DFT results

Crystal & Symmetry & System & Theory & Remark & Result & measured \\
\hline
BaAgGe & P4/nmm & - & r²SCAN+SOC & - & density of states within about 0.2 eV of the Fermi level 0.679 states/eV per atom & - \\
BaSnN2 & P4/nmm & with the lattice vectors of BaTiN2 & HSE06 & without LO-TO splitting & highest zone-center phonon 728 cm⁻¹ & - \\
AlSc4InN6 & P3m1 & - & PBEsol & doubtful & static dielectric constant 44.1 & - \\
V2O5 & Cc & - & HSE06 & - & formation energy -2.37 eV per atom & V2O5 (Pmmn): formation enthalpy -1558 kJ/mol, or -2.3064 eV/atom (298 K) \\
CaMgSeS & Amm2 & -3.6% axial strain in the [010] direction & PBEsol & - & lowest optical phonon at the zone centre (negative if imaginary) -92.94 cm⁻¹ & - \\
Al4CO4 & Cmc2_1 & uniaxially strained by +2.25% along [001], zero transverse strain & HSE06+BSE & - & refractive index at 589 nm with excitons 1.915 & unstrained Al4CO4 (orthorhombic): refractive index 2.01 (at 589 nm, greatest principal value) \\
Zr2Pd3Si & R-3m & - & N12 & - & formation energy -0.70 eV per atom & - \\
HfW3 & P4/mmm & with the lattice vectors of HfNb3 & r²SCAN & - & phonon-limited resistivity at 300 K 19.4 μΩ cm & - \\